Computed values

1. wurtzite GaN (P63mc), interstitial Ni, charge +2, spin 1, about C3v symmetry: HSE06 net spin on all the Ga atoms 0.05 electrons, net spin on all the N atoms 0.43 electrons, net spin on all the Ni atoms 1.52 electrons